{"compound": "Ta4W", "system": "(100) film, about 7 Å thick ({210} on the underlying cubic axes)", "method": "HSE06 hybrid DFT", "N(E) within ~0.2 eV of EF [states/eV per atom]": 0.651}
{"compound": "epsilon-tantalum mononitride", "space_group": "P-62m", "method": "WC", "N(E) within ~0.2 eV of EF [states/eV per atom]": 0.100}
{"compound": "ZrCo2As2(100) surface", "space_group": "P4/nmm", "system": "4.0 Å film", "method": "DFT (PBEsol)", "N(E) within ~0.2 eV of EF [states/eV per atom]": 0.634, "max. atomic spin moment ms [μB]": 0.010}
{"compound": "TiPd(110) surface", "space_group": "P4/mmm", "system": "9.9 Å film", "method": "DFT (PBEsol)", "N(E) within ~0.2 eV of EF [states/eV per atom]": 1.507}
{"compound": "Pt8Ag(0001) surface", "space_group": "P-31m", "system": "6.8 Å film", "method": "r2SCAN+SOC", "N(E) within ~0.2 eV of EF [states/eV per atom]": 1.512}
{"compound": "HfMo2N3(10-10) surface", "space_group": "P6_322", "system": "4.3 Å film", "method": "HSE06 hybrid DFT", "N(E) within ~0.2 eV of EF [states/eV per atom]": 0.407}
{"compound": "Zr2TiSi2(100) surface", "space_group": "P4/mbm", "system": "3.4 Å film", "method": "DFT (PBEsol)", "N(E) within ~0.2 eV of EF [states/eV per atom]": 1.395}
{"compound": "Ta4W2Mo3(10-10) surface", "space_group": "P-3m1", "system": "3.9 Å film", "method": "DFT (PBEsol)", "N(E) within ~0.2 eV of EF [states/eV per atom]": 1.200}
{"compound": "Nb7S12", "space_group": "C2/m", "system": "atomically thin sheet, 2 layers", "method": "vdW-DF3-opt2", "N(E) within ~0.2 eV of EF [states/eV per atom]": 0.564}
{"compound": "RuBiAs", "space_group": "P21/c", "system": "(010) surface, 9.7 Å film", "method": "DFT (PBEsol)", "N(E) within ~0.2 eV of EF [states/eV per atom]": 0.493}
{"compound": "YCu2As2", "space_group": "P-3m1", "method": "DFT-LDA", "N(E) within ~0.2 eV of EF [states/eV per atom]": 0.452}
{"compound": "Pd2P", "space_group": "Fm-3m", "system": "(111) surface, 19.6 Å film", "method": "r2SCAN meta-GGA", "N(E) within ~0.2 eV of EF [states/eV per atom]": 0.612}
{"compound": "PtNi2(100) surface", "space_group": "C2/m", "system": "15.4 Å film", "method": "r2SCAN+rVV10", "N(E) within ~0.2 eV of EF [states/eV per atom]": 0.892, "spin polarization ratio near the Fermi energy [%]": -71.64, "max. atomic spin moment ms [μB]": 1.083}
{"compound": "TiWNi2Si2", "space_group": "P21/m", "system": "(010) surface, 9.0 Å film", "method": "optB86b-vdW", "N(E) within ~0.2 eV of EF [states/eV per atom]": 0.729}
{"compound": "Hf2PSe2", "space_group": "R-3m", "system": "sheet, 2 layers", "method": "optB86b-vdW", "N(E) within ~0.2 eV of EF [states/eV per atom]": 0.315}
{"compound": "Pt4AuCu", "space_group": "P4/mmm", "system": "(101) surface, 10.7 Å film", "method": "r2SCAN+SOC", "N(E) within ~0.2 eV of EF [states/eV per atom]": 0.958}
{"compound": "WZnAl2(100) surface", "space_group": "I-4m2", "system": "5.5 Å film", "method": "SCAN+rVV10", "N(E) within ~0.2 eV of EF [states/eV per atom]": 0.774}
{"compound": "MgCu4P2", "system": "(001)-oriented film, about 9 Å thick (on the ordered crystal's own axes)", "method": "DFT-LDA", "N(E) within ~0.2 eV of EF [states/eV per atom]": 0.164}
{"compound": "AuSn5Sb4(100) surface", "space_group": "I4/mmm", "system": "4.2 Å film", "method": "HISS", "remark": "doubtful", "N(E) within ~0.2 eV of EF [states/eV per atom]": 0.379}
{"compound": "ZrAgZn2", "space_group": "Fm-3m", "system": "(110) surface, 4.5 Å film", "method": "r2SCAN+SOC", "N(E) within ~0.2 eV of EF [states/eV per atom]": 0.608}
{"compound": "palladium monotelluride", "space_group": "R3m", "method": "mBEEF", "N(E) within ~0.2 eV of EF [states/eV per atom]": 0.438}
{"compound": "TiIr3", "space_group": "P63/mmc", "system": "(10-11) surface, 9.6 Å film", "method": "DFT-LDA", "N(E) within ~0.2 eV of EF [states/eV per atom]": 0.807}
{"compound": "Zr4N5", "system": "(100)-oriented film, about 11 Å thick", "method": "r2SCAN meta-GGA", "N(E) within ~0.2 eV of EF [states/eV per atom]": 0.154}
{"compound": "1T-palladium diselenide(11-20) surface", "system": "9.4 Å film", "method": "rMGGAC", "N(E) within ~0.2 eV of EF [states/eV per atom]": 0.207}